## MoWSe6 (P4cc)
HSEsol results
remark: doubtful: it includes the strain energy of another functional's geometry
energy of mixing from WSe3 and MoSe3 in the P4/ncc structure: -1.360 meV/atom

## D0c Pt3Al, neutral Pt-site vacancy (VPt) (site 1 of 2), 32-atom cell
GGA-PBEsol results
mean outward shift of the defect site's first shell of neighbours: -0.047 Å
largest shift of a host atom: 0.056 Å

## intermetallic BaSrCa8 (No. 83)
GGA-PBEsol results
remark: doubtful: the average over energy may be far from the value at the Fermi level itself, and can even change the other way
density of states within about 0.4 eV of the Fermi level: 1.271 states/eV per atom

## In6Ga2Te7S (Amm2)
HSE06 results
calculated band gap: 0.35 eV

## zirconium titanate (No. 13), neutral O-site vacancy (VO) (next to 1 Ti and 2 Zr), 36-atom cell, from the pure elements
GGA-PBEsol results
defect formation energy: 5.99 eV

## TlBiSeTe (R3m), neutral Se vacancy, 28-atom cell, from the pure elements
WC results
remark: doubtful
defect formation energy: 1.90 eV

## stannous fluoride (No. 92)
HSE06@PBE results
calculated smallest direct gap: 4.887 eV

## Pb4TeSSe2 (110) surface (No. 99), 12.3 Å film
HSE06 results
calculated band gap: 1.27 eV

## WTe2 (R3m), sheet, 4 layers
LDA results
remark: doubtful
ionization potential: 4.81 eV

## ZnCdTeSe (No. 25)
r²SCAN results
volume: 28.6 Å³ per atom

## ZnSnI2Br4, two-dimensional structure
rSCAN results
ionization potential: 6.94 eV

## SnSi4C5 (No. 82), neutral Si-site vacancy (VSi), 30-atom cell
HSE06 results
remark: doubtful
calculated widest gap near the Fermi level: 1.143 eV

## TiIrSi2 (titanium iridium silicide) (No. 31), (100) facet, 3.9 Å film
PW91 results
work function: 4.55 eV

## M'-yttrium tantalate (No. 13), neutral Y-site vacancy (VY), 24-atom cell, from the pure elements
GGA-PBEsol results
remark: doubtful: it includes the strain energy of another functional's geometry
defect formation energy: 14.60 eV

## Sr2HfZrO6 (strontium hafnium zirconium oxide) (No. 87), (100) facet, 5.8 Å film
GGA-PBE results
ionization potential: 5.24 eV

## YZrCo6B4 (P6/mmm)
MACE-MPA-0 (machine-learned potential) results
volume: 10.5 Å³ per atom

## RbNaHI (110) surface (No. 99), 12.3 Å film
GGA-PBE results
distance between the film's outermost nuclei: 9.854 Å
shortest distance between two atoms: 2.129 Å

## Zn5Se2Te3 (No. 160)
PET-MAD-S 1.6+D3(BJ) (machine-learned potential) results
energy of formation: -0.66 eV per atom

## MgNiO2 (magnesium nickel oxide) (No. 166), (10-10) facet, 3.5 Å film
rigid-ion Morse (force field) results
surface energy: 1.90 J/m²

## NiRu3Si8 (nickel ruthenium silicide) (No. 221)
PET-OMat-S (machine-learned potential) results
bulk modulus: 160 GPa

## CdO (Fm-3m), (001) surface, 21.2 Å film
GGA-PBE results
remark: doubtful: it includes the strain energy of another functional's geometry
surface energy: 0.45 J/m²
measured: CdO (Fm-3m): mean surface energy = 0.5 J/m² (rough surface enthalpy from heat of dissolution of powder, heat of solution calorimetry)

## Mg2SnSiN4 (No. 82)
r2SCAN+D3(BJ) results
hole mass (harmonic mean over directions): 1.088 m_e

## Co3Pd (Pm-3m)
GGA-PBEsol results
bulk modulus: 222 GPa

## NiAs-type PtSn, neutral Pt-site vacancy (VPt), 32-atom cell
GGA-PBEsol results
density of states within about 0.4 eV of the Fermi level: 0.382 states/eV per atom

## Pt3Se4Te2 (No. 156), two-dimensional structure, 1 layer
PBE+D3(BJ) results
energy of formation: -0.30 eV per atom

## NaLiCr2F8 (sodium lithium chromium fluoride) (No. 71)
GGA-PBE results
largest spin moment on one atom: 3.010 μB

## Heusler LiNi2Sn (110) surface, 10.6 Å film
GGA-PBE results
mean distance to the nearest neighbour: 2.524 Å
distance between the film's outermost nuclei: 8.943 Å
shortest distance between two atoms: 2.397 Å

## silica (No. 5)
GGA-PBEsol results
calculated widest gap near the Fermi level: 5.735 eV
calculated gap between filled and empty levels: 5.735 eV
measured: SiO2 (amorphous, fused silica): band gap = 9.0 eV (298 K)

## InGaSe2 (indium gallium selenide) (No. 8), two-dimensional structure, 1 layer
LDA results
remark: doubtful: it includes the strain energy of another functional's geometry
energy of formation: -0.45 eV per atom

## W2CoB2 (tungsten cobalt boride) (No. 71), (100) facet, 6.3 Å film
LDA results
remark: doubtful: it includes the strain energy of another functional's geometry
surface energy: 4.35 J/m²

## Ga2NAs (11-20) surface (No. 156), 3.6 Å film
MACE-MPA-0 (machine-learned potential) results
surface energy: 0.19 J/m²

## In2SeS (R3m), sheet, 1 layer
PET-OMAD-S+D3(BJ) (machine-learned potential) results
energy of formation: -0.40 eV per atom